Calculated properties

CH2CCHCCH adsorbed on Mo(110) by optB88-vdW//rev-vdW-DF2 (remark: the same calculation in rev-vdW-DF2 missed its lab check on binding energies) => harmonic free energy of adsorption at 10 Pa (200 °C) -4.19 eV, harmonic free energy of adsorption at 10 Pa (300 °C) -3.87 eV, harmonic free energy of adsorption at 10 Pa (400 °C) -3.54 eV